Formula; Space group; Method; Result
In4Ga3AlSb8; P-4m2; PET-OMat-S (machine-learned potential); "elastic constant C44 28.64 GPa; Poisson's ratio (Hill average) 0.273; Vickers hardness (empirical estimate) 3.228 GPa; longitudinal speed of sound in a polycrystal 3.622 km/s; transverse speed of sound in a polycrystal 2.025 km/s; elastic Debye temperature 208.7 K"
tetragonal AgAsN2; I-42d; PBEsol; "elastic constant C44 51.68 GPa; highest zone-centre vibration of the computed cell 812.4 cm⁻¹; Poisson's ratio (Hill average) 0.361; longitudinal speed of sound in a polycrystal 5.467 km/s; transverse speed of sound in a polycrystal 2.548 km/s; elastic Debye temperature 366.6 K"